First-principles data

Crystal; Space group; Case; Functional; Computed bandgap [eV]
Sr2RuGa; R3m; biaxially strained by +1.5% in the (0001) plane; M06-SX; 0.00